DFT results

According to r²SCAN, Ti2Ni2RhIrAl2 (space group P-4m2) has a band-gap shift per unit pressure of -0.1 meV/GPa, a calculated volumetric deformation potential of the energy gap of 0.01 eV, a calculated hydrostatic deformation potential of the lowest direct gap (dE/d ln V) of 0.21 eV, a d ln μ/d ln V of the magnetic moment μ of 0.93 and a bulk modulus B of 200 GPa.
At the r²SCAN level, B4CeCo4 (space group P42/nmc) shows an electric field gradient V_zz at Co of 1.68 ×10²¹ V/m², an EFG asymmetry parameter η at the Co site of 0.95, an abs(C_Q) for Co of 17.0 MHz, a frequency of the uppermost Co NQR line of 3.29 MHz, an electric field gradient V_zz at B of -0.46 ×10²¹ V/m² and an EFG asymmetry parameter η at the B site of 0.35.
At the r²SCAN level, AlCu2InPd2Ti2 (space group P-4m2) shows a plasma frequency ω_p of 3.13 eV, a square root of the mean-square Fermi velocity of 3.40 ×10⁵ m/s, a product of electrical resistivity ρ and carrier mean free path λ of 18.4 ×10⁻¹⁶ Ω m², a smallest principal plasma frequency of 2.92 eV, a largest principal plasma frequency of 3.24 eV and a ρλ product along the best axis of 17.5 ×10⁻¹⁶ Ω m².
According to r²SCAN, ordered HfGa1.5Al1.5 (space group Pmmm) has a reflectance (λ = 450 nm) of 52 %, a reflectance (λ = 550 nm) of 49 %, a reflectance (λ = 633 nm) of 56 % and a reflectance (λ = 650 nm) of 58 %.
At the r²SCAN+rVV10 level, FOP (space group P21) shows a calculated bandgap of 4.20 eV.
According to r²SCAN, SrCrPa2O8 (space group Cmmm) has a splitting between the top valence band and the next same-spin band of 0.02 eV.
At the r²SCAN level, KLuO2 (space group R-3m) shows an in-plane (ab) electron effective mass of 0.63 m_0 and a c-axis electron effective mass of 0.65 m_0.
According to r²SCAN, MgPt2RhY3Zn2 (space group Amm2) (remark: metallic, and in good metals electrons carry most of the heat) has a K/G of 2.91, a longitudinal sound velocity of 4.17 km/s, a v_t of 2.02 km/s, a Debye-averaged speed of sound of 2.27 km/s, a Debye temp. of 250 K and a κ_L,min of 0.62 W/(m·K).
At the r²SCAN level, BF4Li (space group P3121) shows a K/G of 1.72, a longitudinal sound velocity of 3.04 km/s, a v_t of 1.74 km/s, a Debye-averaged speed of sound of 1.93 km/s, a Debye temp. of 250 K and a κ_L,min of 0.68 W/(m·K).
According to r²SCAN+rVV10 shifted to the HSE06 gap, CaRb2S4U (space group P2/m) has a refractive index at 589 nm at 40° to the c axis of 2.02, a refractive index n at 23° from [100] (λ = 589 nm) of 2.13 and a refractive index n_b at 589 nm of 2.23.
According to r²SCAN, H3O8RbS2 (space group P21/c) has a stiffness coefficient c11 of 25.8 GPa, a stiffness coefficient c12 of 9.2 GPa, a stiffness coefficient c13 of 7.8 GPa, a stiffness coefficient c22 of 32.7 GPa, a stiffness coefficient c23 of 11.9 GPa and a stiffness coefficient c33 of 30.5 GPa.
According to r²SCAN, Ca2Pd3Sn2 (space group C2/m) has a Pd 4d PDOS per atom integrated over occupied states of 9.5, an occupied Pd 4d band center relative to the Fermi level of -3.04 eV, a Sn 5s PDOS per atom integrated over occupied states of 1.6, an occupied Sn 5s band center relative to the Fermi level of -7.46 eV, a Sn 5p PDOS per atom integrated over occupied states of 3.1 and an occupied Sn 5p band center relative to the Fermi level of -2.69 eV.
According to HSE06, Ra2Fe2OSe2F2 (space group I4/mmm) has a calculated direct gap E_g^dir of 3.17 eV and a calculated band gap including spin-orbit coupling of 3.13 eV.
At the r²SCAN level, Ti2OsPdSb2 (space group I-42d) shows a Ti 3d PDOS per atom integrated over occupied states of 2.8, a titanium 3d band centre (filled states only, valence band top at zero) of -1.61 eV, an Os 5d PDOS per atom integrated over occupied states of 7.3, an osmium 5d band centre (filled states only, valence band top at zero) of -2.34 eV, a Pd 4d PDOS per atom integrated over occupied states of 9.2 and a palladium 4d band centre (filled states only, valence band top at zero) of -4.08 eV.
At the r²SCAN level, PdRh5Sn3 (space group P63/mcm) shows a V/N of 16.0 Å³/atom.
At the r²SCAN level, GaMg14Si (space group P-6m2) shows an unscreened Drude plasma energy of 5.12 eV, a minimum unscreened plasma energy over polarizations of 4.98 eV, a lowest bulk plasmon energy of 11.76 eV, a plasmonic quality factor −ε_1/ε_2 at 633 nm of 1.8, a fraction of incident sunlight absorbed by an opaque specimen of 15 % and a visible transmittance T_vis at a film thickness of 10 nm of 17 %.
According to r²SCAN, KNO3Si2 (space group P6322) has an E_f of -2.40 eV per atom.
According to r²SCAN+rVV10, BaAg2SiTeS3 (space group Cm) has a V/N of 24.8 Å³/atom.
According to r²SCAN, Ba3Pt8Sn (space group R3m) has a Ba 5p PDOS per atom integrated over occupied states of 5.9, an occupied Ba 5p band center relative to the Fermi level of -13.29 eV, a Pt 5d PDOS per atom integrated over occupied states of 9.1, an occupied Pt 5d band center relative to the Fermi level of -3.02 eV, a Sn 5s PDOS per atom integrated over occupied states of 1.7 and an occupied Sn 5s band center relative to the Fermi level of -7.07 eV.
According to r²SCAN, C2OSc8 (space group C2/m) has a magnetic moment of 0.00 μB per atom.
At the r²SCAN level, AlCa2Ge2 (space group P4/mbm) shows an E_f of -0.57 eV per atom.
According to r²SCAN, Ag2SiF8 (space group C2/m) has a ⟨q_Bader⟩(Ag) of 1.33 e, a ⟨q_Bader⟩(Si) of 3.42 e and a ⟨q_Bader⟩(F) of -0.76 e.
At the r²SCAN level, K2In2GeO6 (space group C2/m) shows a hull distance of 65 meV/atom, a crystal binding energy relative to isolated atoms of 4.32 eV per atom and a ρ of 4.95 g/cm^3.
At the r²SCAN+rVV10 level, Li2TlYBr6 (space group R3) shows a hull distance of 43 meV/atom, a crystal binding energy relative to isolated atoms of 3.59 eV per atom, a ρ of 4.54 g/cm^3 and a formation energy with SOC of -1.691 eV per atom.